First-principles data

compound, symmetry, system, functional, result
Mn₇Pd₉, I4/mmm, "(101) facet, a half-occupied layer of Mn₂Pd₂ termination above 2 Pd", r²SCAN, moment within spheres of topmost atoms (Mn) 4.26 μB
F₈Mg₂NiSr, Cmmm, "(110) facet, a half-occupied layer of Mg termination above F", r²SCAN+U, moment within spheres of topmost atoms (Ni) 1.73 μB
Ni8N, Fm-3m, "(110) surface, ending in half a plane of Ni over Ni4N", r²SCAN, moment within spheres of topmost atoms (Ni) 0.91 μB
marcasite-type NiSe2, Pnnm, "(010) surface, ending in Se over Ni", r²SCAN, moment within spheres of topmost atoms (Ni) 1.11 μB